{"compound": "Ag3FO4S", "space_group": "P-43m", "method": "SevenNet-0 (machine-learned potential)", "incompressibility [GPa]": 53}
{"compound": "InTa3", "space_group": "P6_3/mmc", "method": "rSCAN", "atomic volume [Å3/atom]": 18.9}